Calculated properties

hexagonal ZrTaAlC in P6_3mc, (10-10) face, 10.9 Å film by HSE12s -> computed band gap 0.00 eV
hexagonal Ca3Au2AgIn3 in P-62m, (10-10) face, 6.8 Å film by hybrid DFT (HSE06) -> computed band gap 0.00 eV
rhombohedral BaIrGa2 in R-3m, (11-20) face, 6.4 Å film by hybrid DFT (HSE06) -> computed band gap 0.00 eV
tetragonal Ti2RuAu in P4/mmm by HSE12s+SOC -> computed band gap 0.00 eV